First-principles data

Ba2GeO2S2 (P21/m) was studied in DFT-HSE06, where its calculated electronic band gap equals 4.10 eV.